Calculated properties

## In2Pt3 (P63/mmc, #194), -1.5% uniaxial strain along [0001]
GGA-PBEsol results
remark: doubtful
density of states within about 0.4 eV of the Fermi level: 0.202 states/eV per atom

## Ti2CN (C2/m, #12), C2/m order
GGA-PBEsol results
density of states within about 0.4 eV of the Fermi level: 0.311 states/eV per atom

## Cu3Ca2O4Cl2 (I4/mmm, #139)
GGA-PBEsol results
density of states within about 0.4 eV of the Fermi level: 0.258 states/eV per atom
spin polarisation near the Fermi level: -1.83 %
largest spin moment on one atom: 0.408 μB

## VZr2HfSe8 (R3m, #160), at 4 GPa
GGA-PBEsol results
remark: doubtful: the average over energy may be far from the value at the Fermi level itself, and can even change the other way
density of states within about 0.4 eV of the Fermi level: 0.435 states/eV per atom

## Co5Pt3Si8 (Cm, #8)
GGA-PBE results
density of states within about 0.4 eV of the Fermi level: 0.296 states/eV per atom

## Sn7In5 (I4mm, #107)
LAK results
density of states within about 0.4 eV of the Fermi level: 0.483 states/eV per atom

## Sn6CuAu2In3 (P-3m1, #164), on the lattice of Pd3Au2CuSn6
revPBE results
density of states within about 0.4 eV of the Fermi level: 0.373 states/eV per atom

## GeSi2C2Sn (P3m1)
r²SCAN results
density of states within about 0.4 eV of the Fermi level: 0.095 states/eV per atom

## Ni2GeSi (P21/m)
r²SCAN results
density of states within about 0.4 eV of the Fermi level: 0.265 states/eV per atom

## NbTa6C7 (R-3m, #166), at 9 GPa
r²SCAN results
density of states within about 0.4 eV of the Fermi level: 0.297 states/eV per atom

## HfPd4Si (Pmmn, #59)
r²SCAN results
density of states within about 0.4 eV of the Fermi level: 0.416 states/eV per atom

## Mo5W3N8 (P-6m2, #187), -0.75% biaxial strain in the (0001) plane
r²SCAN results
density of states within about 0.4 eV of the Fermi level: 0.360 states/eV per atom
energy relative to the unstrained cell: 2.946 meV/atom
mean in-plane stress, positive in tension: -5.909 GPa

## Mn2Zr Laves phase, spins alternating (11-20) planes
LDA results
density of states within about 0.4 eV of the Fermi level: 1.382 states/eV per atom
largest spin moment on one atom: 0.001 μB

## La3Rh2 (R-3)
GGA-PBEsol results
density of states within about 0.4 eV of the Fermi level: 0.809 states/eV per atom

## Au2ZnSnSe4 (Ama2)
GGA-PBEsol results
density of states within about 0.4 eV of the Fermi level: 0.380 states/eV per atom
energy relative to the I-4 order: 41.32 meV/atom

## Mo3WSe3Te5 (Pm, #6)
r²SCAN results
density of states within about 0.4 eV of the Fermi level: 0.254 states/eV per atom

## Al8Co2MgCa (Cmmm, #65)
LDA results
density of states within about 0.4 eV of the Fermi level: 0.277 states/eV per atom

## In9ScLa2 (P-3m1, #164), +1% biaxial strain in the (0001) plane
GGA-PBEsol results
density of states within about 0.4 eV of the Fermi level: 0.494 states/eV per atom
mean in-plane stress, positive in tension: 1.099 GPa

## AlHf4N3 (P63/mmc, #194)
GGA-PBEsol results
density of states within about 0.4 eV of the Fermi level: 0.234 states/eV per atom

## AlB5N4P2 (P3m1)
r²SCAN+rVV10 results
density of states within about 0.4 eV of the Fermi level: 0.110 states/eV per atom

## NaSb3O9 (P6/mmm, #191), -2% biaxial strain in the (0001) plane
GGA-PBE results
remark: doubtful
density of states within about 0.4 eV of the Fermi level: 0.511 states/eV per atom
energy relative to the unstrained cell: 13.92 meV/atom

## ReMo3S8 (Pmm2, #25), +2% biaxial strain in the (010) plane, other dimensions held
PBE+D3(BJ) results
density of states within about 0.4 eV of the Fermi level: 0.265 states/eV per atom
energy relative to the unstrained cell: 9.198 meV/atom
mean in-plane stress, positive in tension: 4.119 GPa

## CSi2 (P3m1, #156)
rSCAN results
density of states within about 0.4 eV of the Fermi level: 0.187 states/eV per atom

## Ta3VO8 (P2/m)
r²SCAN results
density of states within about 0.4 eV of the Fermi level: 0.329 states/eV per atom
spin polarisation near the Fermi level: 42.90 %
largest spin moment on one atom: 2.296 μB

## MgSnHgO3 (Pmm2, #25), at 12 GPa
GGA-PBEsol results
remark: doubtful
density of states within about 0.4 eV of the Fermi level: 0.110 states/eV per atom

## Sn3CuAu2 (C2/m, #12), +1% uniaxial strain along [010]
GGA-PBEsol results
density of states within about 0.4 eV of the Fermi level: 0.354 states/eV per atom
uniaxial stress, positive in tension: 0.403 GPa

## orthorhombic NiTiSi, -3% uniaxial strain along [010]
BLYP results
density of states within about 0.4 eV of the Fermi level: 0.537 states/eV per atom

## TiWMoHfO8 (Pmmm, #47), +2% biaxial strain in the (100) plane
GGA-PBE results
remark: doubtful: the average over energy may be far from the value at the Fermi level itself, and can even change the other way
density of states within about 0.4 eV of the Fermi level: 0.487 states/eV per atom

## SnSi11 (C222, #21), -0.8% biaxial strain in the (001) plane
GFN1-xTB (tight binding) results
density of states within about 0.4 eV of the Fermi level: 0.504 states/eV per atom
energy relative to the unstrained cell: 1.810 meV/atom
mean in-plane stress, positive in tension: -2.086 GPa

## ThC12 (Fm-3m, #225), on the lattice of ThB12
GGA-PBEsol results
density of states within about 0.4 eV of the Fermi level: 0.324 states/eV per atom

## Ag11CuSn4 (Amm2), +1.6% biaxial strain in the (001) plane
GGA-PBE results
density of states within about 0.4 eV of the Fermi level: 0.277 states/eV per atom
energy relative to the unstrained cell: 1.987 meV/atom
mean in-plane stress, positive in tension: 1.100 GPa

## TiZrNb2O8 (Pmm2, #25)
GGA-PBEsol results
remark: doubtful
density of states within about 0.4 eV of the Fermi level: 0.559 states/eV per atom
spin polarisation near the Fermi level: 20.80 %